Calculated properties

Compound  Symmetry  System  Functional  Remark  Result
cubic NaBaZrBiO₆  F-43m, cubic  +0.5% (001) biaxial strain  PET-OMat-S (machine-learned potential)  -  energy relative to the unstrained cell 0.691 meV/atom; mean in-plane stress, positive in tension 1.470 GPa
clinoenstatite-type MgGeO₃  -  +3% [001] uniaxial strain  SevenNet-l3i5+D3(BJ) (machine-learned potential)  -  energy relative to the unstrained cell 5.983 meV/atom; uniaxial stress, positive in tension 5.844 GPa
cubic CsRbZrCl₆  F-43m, cubic  +0.8% [110] uniaxial strain  DFT-PBE  -  energy relative to the unstrained cell 0.009 meV/atom; uniaxial stress, positive in tension 0.090 GPa
hexagonal Na₃Cl₂Br  P-6m2, hexagonal  -3% (0001) biaxial strain  DFT-PBEsol  -  energy relative to the unstrained cell 7.263 meV/atom; mean in-plane stress, positive in tension -1.725 GPa
orthorhombic ordered Cd₀.₂₅Hg₀.₇₅S₀.₂₅Te₀.₇₅  Pmm2, orthorhombic  +2.25% [100] uniaxial strain  Stillinger-Weber (force field)  -  energy relative to the unstrained cell 2.341 meV/atom; uniaxial stress, positive in tension 1.070 GPa
tetragonal ordered Mg₀.₅Zn₀.₅O  P-4m2, tetragonal  -2% (001) biaxial strain  DFT-r2SCAN  -  energy relative to the unstrained cell 3.341 meV/atom; mean in-plane stress, positive in tension -2.309 GPa
monoclinic GaAl₂PAs₂  Cm, monoclinic  -2.25% (001) biaxial strain  GFN1-xTB (tight binding)  -  energy relative to the unstrained cell 7.991 meV/atom; mean in-plane stress, positive in tension -2.638 GPa
Zn5Ga  P-6m2  -4.5% uniaxial strain along [1-100]  DFT-PBEsol  doubtful  energy relative to the unstrained cell 8.298 meV/atom